DFT results

| Compound | Space group | Theory | Volume [Å³/atom] |
|---|---|---|---|
| Pb1 S2 Sn1 | Pmmm, No. 47 | DFT (r2SCAN) | 25.6 |